Computed values

amorphous ternary oxide containing gallium and zinc in a mole ratio of 2 to 1, O atom (bonded to 1 Ga and 2 Zn; 3.89 Å from the defect) at an O vacancy with two H 3.4 and 5.8 Å away (charge +2; as one H on metal and a hydroxyl; the missing O was bonded to 2 Ga and 1 Zn; the metals nearest to the vacant site are Ga at 1.7 Å, Ga at 2.0 Å, Zn at 2.2 Å, Ga at 3.3 Å and Zn at 3.4 Å)
functional: HSE06 on r²SCAN geometries
remark: such values missed their lab check; a learned potential made the glass; includes a lasting rearrangement of the glass
C_Q(¹⁷O): 5.62 MHz